Simulation summary

[ωB97M-V/C-PCM//B3LYP-D4] Si-N bond scission by aqueous H3PO4 in Si(OH)3-NHSi(OH)3 (a model cluster for Si3N4), 3 further explicit waters, etchant at 1 mol/L, associative path (remark: this method missed its lab check; in ωB97M-V/SMD it lies below a neighboring minimum, so is no barrier from that side): Gibbs energy of the second transition state relative to the separated reactants (H transfer, 25 °C) = 13.6 kJ/mol
[r2SCAN+rVV10] unsupported (100) nanosheet comprising 6 cationic layers of orthorhombic Pbcn-ZrO2, indexed on a 5.0 × 5.6 × 5.2 Å cell, in-plane lattice relaxed, with areas as cut, bare (remark: not checked against measurements; the Pbcn crystal isn't quite a minimum; the film left that phase as it relaxed, and what it became depends on the search): mean bond length in cation layer 1 (counted from the surface, mean of both faces) = 2.086 Å, mean bond length in cation layer 2 (counted from the surface, mean of both faces) = 2.138 Å, mean bond length in cation layer 3 (counted from the surface, mean of both faces) = 2.143 Å
[r2SCAN ΔSCF on r2SCAN+rVV10 geometries] Si(100)-(2×1) with every dimer capped by one OH and one H, the OH groups aligned on one side of the row, P atom (in Cl2P; bonded to 2 Cl, and to Si of the surface) of reacted PCl3 (split into Cl2P (on Si) and Cl (on Si)), coverage 0.85 per nm² (remark: not checked against measurements; the surface is metastable, as it has a lower form; other products may be lower): initial-state part of the P 2p3/2 shift (relative to P bonded to 3 Cl in gaseous PCl3) = -1.57 eV
[RPBE + harmonic transition-state theory on rescaled rev-vdW-DF2 geometries and vibrations] inward migration of O at the N-terminated (10-11) surface of ε-TaN, the most weakly bound atom of an adsorbed layer of 9.5 O atoms/nm² (8 per cell), with the others left on the surface, from its most stable site on the surface to that up to 2.15 Å deep (remark: not checked against measurements; the layer reconstructs the surface, and other reconstructions may be lower; metastable, as a structure with a displaced host atom lies lower; the highest saddle may be that of a move along the surface; the saddle leads to a state with a displaced host atom): log10 of the rate constant in s⁻¹ (200 °C) = -8.8, log10 of the rate constant in s⁻¹ (300 °C) = -5.0, log10 of the rate constant in s⁻¹ (400 °C) = -2.3